Calculated properties

Li2InScO4 (No. 164) was studied in PBEsol, where its volume per atom equals 12.9 A^3/atom.

Li4MoFe3P4 (No. 38) was studied in SevenNet-l3i5 (machine-learned potential), where its volume per atom equals 14.2 A^3/atom.

Within r2SCAN, TaMoSi2 (No. 166) is found to have a volume per atom of 16.2 A^3/atom.

Within PBEsol, Nb2ZrRe (No. 10) is found to have a volume per atom of 17.4 A^3/atom.